| Compound | Symmetry | Case | experiment | Functional | Remark | Result |
|---|---|---|---|---|---|---|
| ordered Si₁.₅Ge₀.₅C(100) surface | Imm2 | 9.7 Å slab | - | MACE-MPA-0 (machine-learned potential) | - | surface energy per unit area 1.29 J/m² |
| HfZrCrN₃ | P3m1 | neutral Cr antisite on the Zr site, 24-atom cell, μ_i = μ_i(pure element) | - | LDA | doubtful: it includes the strain energy of another functional's geometry | ΔE_f 3.75 eV |
| AgGaSbCl(112̄0) surface | R3m | 4.4 Å slab | - | LDA | - | surface energy per unit area 0.36 J/m² |
| ordered Sn₀.₅Ge₀.₅O₂ | - | slab model of the (100) surface, ~10 Å slab cut parallel to {110} of the tetragonal parent structure, with S occupying the outermost O sites | - | PBEsol | - | mean NN distance 1.989 Å; z_max − z_min of the atomic positions 10.47 Å; distance from a substituted site to the nearest host atom in the film 2.417 Å |
| ordered Ga₀.₈Al₀.₂P₀.₈As₀.₂ | R3m | - | - | SevenNet-l3i5 (machine-learned potential) | - | modulus of rigidity (Hill average) 37.71 GPa; isotropic Young's modulus in the Voigt–Reuss–Hill (VRH) scheme 96.20 GPa; second-order elastic constant C11 130.8 GPa; second-order elastic constant C12 48.33 GPa; second-order elastic constant C13 37.04 GPa; second-order elastic constant C33 136.6 GPa |
| 2H-SiC | P63mc | - | band gap 3.33 eV (2H, indirect) | PBE | - | theoretical band gap E_g 2.28 eV |
| wurtzite CdS | P63mc | In substituting for Cd, 1 in 18 | - | PBEsol | - | lattice parameter a 4.131 Å; c 6.744 Å; mean dopant-site bond length (CN = 4) 2.538 Å; volumetric strain based on volume per atom 1.002 % |
| L10 FeNi | P4/mmm | - | - | PBEsol | doubtful: the cell and its end members may not have kept one structure | enthalpy of mixing ΔH_mix with respect to pure Fm3̄m nickel and Fm3̄m iron -85.29 meV per atom |
| zinc silicon nitride | P3m1 | substitutional Ag impurity at the Zn site, doped with 25% silver | - | PBEsol | - | lattice parameter a 3.026 Å; c 5.398 Å; mean dopant-site bond length (CN = 4) 2.133 Å; volumetric strain based on volume per atom 2.362 % |
| In₂AlPAs₂ | Cm | - | - | r2SCAN | - | mean atomic volume 25.5 Å³/atom |
| GeSb₂SeTe₃ | - | substitutional Bi impurity at the Te site (next to 3 Ge) in a sheet, 1 out of 12 | - | MACE-MPA-0 (machine-learned potential) | - | substitution energy E_sub 0.80 eV |
| ordered Sr₀.₅Ca₀.₅H₂ | - | slab model of the (010) surface, approximately 14 Å thick, indexed in the ordered unit cell, with F on the outermost H sites | - | HSE06 | - | ionisation energy 4.43 eV |